With HSE, we obtain for a neutral Ag antisite on the Pd site (Ag(Pd)) (6-fold site) in monoclinic AgPd2AuO4 (No. 10) (24 atoms per supercell) a calculated max. energy gap near E_F of 0.240 eV and a calculated HOMO-LUMO energy gap ΔE_HL of 0.000 eV.
Calculations on substitutional Ta on the W site (Ta(W)) in monoclinic Mg3WO6 (No. 14) (1/4 substitution) with r²SCAN yield a unit-cell parameter a of 5.132 Å, a lattice parameter b of 5.305 Å, a c-axis lattice parameter of 9.121 Å, a doped-site bond distance d_avg, averaged over the 6 nearest neighbours of 1.981 Å and a per-atom volume change ΔV/V_0 of 0.966 %.
Calculations on orthorhombic CsRbNiCl5 (No. 44) with DD-r²SCANH yield a net magnetic moment μ of 0.12 Bohr magnetons per atom.
Calculations on Ag substituting for Bi in Zr6RhBi2 (P-62m) (1 in 6) with r²SCAN yield a substitution energy E_sub of 1.74 eV.
Calculations on substitutional Pb on the Bi site (Pb(Bi)) in hexagonal Ti6ZnBi (No. 187) (1/6 substitution) with r²SCAN+SOC (remark: doubtful: it includes the strain energy of another functional's geometry) yield a substitution energy E_sub of -0.08 eV.
Calculations on substitutional Ir on the Ru site (Ir(Ru)) in tetragonal Ru2ZnO6 (No. 136) (1/8 substitution) with r²SCAN+SOC (remark: doubtful: the average over energy may be far from the value at the Fermi level itself, and can even change the other way) yield a DOS within ~0.4 eV of E_F of 0.554 states/eV per atom.
Calculations on rhombohedral Nb3Mo4 (No. 148) with GGA-PBEsol yield a DOS within ~0.4 eV of E_F of 0.617 states/eV per atom.
Calculations on the (10-10) trigonal TaMo2N3 surface (No. 162) (8.6 Å thin film) with HSEsol yield a DOS within ~0.2 eV of E_F of 0.388 states/eV per atom.
Calculations on the (11-20) rhombohedral MgHg2Zn2Te5 surface (No. 160) (8.9 Å thin film) with HISS (remark: doubtful: it includes the strain energy of another functional's geometry) yield a surface energy γ of 0.23 J m⁻².
Calculations on a (11-20)-oriented film of NiSnBi (ca. 8 Å thick, in the ordered crystal's own setting, outermost Sn sites occupied by In) with vdW-DF-cx yield a DOS within ~0.2 eV of E_F of 0.692 states/eV per atom.
Calculations on neutral H at an interstitial site (H(i)) in monoclinic Zn6S5Se (No. 8) (36 atoms per supercell) with B1WC yield a calculated max. energy gap near E_F of 1.318 eV, a calculated HOMO-LUMO energy gap ΔE_HL of 0.994 eV, a cell spin magnetic moment of 1 μB and a largest atomic spin magnetic moment of 0.229 μB.
Calculations on orthorhombic LaRh6In5 (No. 65) with r²SCAN yield a DOS within ~0.4 eV of E_F of 0.373 states/eV per atom.